Simulation summary

When NiIr3Zn4 [No. 229] is calculated with revTPSS, the net magnetic moment is 0.0 μB/atom.

When Bi2O3 [P21212] is calculated with r2SCAN meta-GGA, the net magnetic moment is 0.0 μB/atom.